Computed values

Compound  Symmetry  Method  Result
La4MgPd15  P4/mmm  r2SCAN  mean atomic volume 18 Å³/atom
CdCl$_{8}$K$_{3}$Na$_{3}$  R-3m, #166  r²SCAN+rVV10  theoretical direct band gap 4.78 eV
Fe$_{2}$Ni$_{5}$Rh$_{4}$  C2/m, #12  r2SCAN  occupation n_3d per Fe atom 6.5; occupied Fe 3d band center relative to the Fermi level -3.47 eV; occupation n_3d per Ni atom 8.8; occupied Ni 3d band center relative to the Fermi level -2.25 eV; occupation n_4d per Rh atom 8.3; occupied Rh 4d band center relative to the Fermi level -2.99 eV
CoPt12Cu3  P4/mmm  r2SCAN  N(E$_{F}$) including spin-orbit coupling 0.86 per eV per atom; E$_{coh}$ with spin-orbit coupling 5.00 eV atom⁻¹